Computed values

With LDA, we obtain for Pt7Ge2Si2 (P3m1, no. 156) a density of states within about 0.4 eV of the Fermi level of 0.259 states/eV per atom.

With PBE, we obtain for filled skutterudite Fe4NaSb12 (+1.5% (001) biaxial strain) a density of states within about 0.4 eV of the Fermi level of 0.642 states/eV per atom, a spin polarisation near the Fermi level of -68.71 %, a largest spin moment on one atom of 0.863 μB, an energy relative to the unstrained cell of 5.757 meV/atom and a mean in-plane stress, positive in tension of 2.636 GPa. Measurements on unstrained Fe4NaSb12 (filled skutterudite, Im-3) find an ordered moment of 0.6 μB (powder, for Fe, 2 K, neutron diffraction).

Calculations on Ge4S5Se3 (Cm) with PBEsol (remark: doubtful) yield a density of states within about 0.4 eV of the Fermi level of 0.246 states/eV per atom.

Calculations on tungsten rhenium oxide (WReO6) (Pmma, no. 51) with r2SCAN yield a density of states within about 0.4 eV of the Fermi level of 0.129 states/eV per atom.

With LDA, we obtain for ruthenium palladium nickel silicide (Ru4PdNi3Si4) (Pm, no. 6) ([010] axis strained uniaxially by +1%) a density of states within about 0.4 eV of the Fermi level of 0.737 states/eV per atom.

Calculations on Fe3C4 (Fd-3m) (on the lattice of Fe3O4) with PBE yield a density of states within about 0.4 eV of the Fermi level of 0.794 states/eV per atom, a spin polarisation near the Fermi level of 10.46 % and a largest spin moment on one atom of 1.728 μB.

Calculations on iron thallium telluride (Fe3TlTe3) (P6_3/m, no. 176) (+2.4% axial strain along [0001] at fixed cross-section) with LDA yield a density of states within about 0.4 eV of the Fermi level of 0.704 states/eV per atom, a spin polarisation near the Fermi level of 38.38 % and a largest spin moment on one atom of 2.036 μB.

Calculations on Ti4S4SeTe3 (Pm) (on the lattice of Mo4S4SeTe3) with PBE+D3(BJ) yield a density of states within about 0.4 eV of the Fermi level of 0.600 states/eV per atom.

Calculations on Co3S4 (Fd-3m) (-2% biaxial strain in the (001) plane) with PBE yield a density of states within about 0.4 eV of the Fermi level of 0.636 states/eV per atom, an energy relative to the unstrained cell of 7.802 meV/atom and a mean in-plane stress, positive in tension of -4.477 GPa.

With PBEsol, we obtain for lithium gallium vanadium sulfide (LiGaVS4) (Imma, no. 74) (+1% (100) biaxial strain) a density of states within about 0.4 eV of the Fermi level of 0.453 states/eV per atom, a spin polarisation near the Fermi level of 64.28 %, a largest spin moment on one atom of 0.952 μB, an energy relative to the unstrained cell of 1.252 meV/atom and a mean in-plane stress, positive in tension of 1.032 GPa.

With PBEsol, we obtain for Hf2CN (C2/m, no. 12) ([100] axis strained uniaxially by -1%) a density of states within about 0.4 eV of the Fermi level of 0.203 states/eV per atom, an energy relative to the unstrained cell of 1.807 meV/atom and a uniaxial stress, positive in tension of -4.476 GPa.

Calculations on the W-Mo-Ir-Pt compound WMo7Ir5Pt3 (Pm, no. 6) ([001] axis strained uniaxially by +2%) with PBEsol yield a density of states within about 0.4 eV of the Fermi level of 0.600 states/eV per atom, an energy relative to the unstrained cell of 8.084 meV/atom and a uniaxial stress, positive in tension of 8.890 GPa.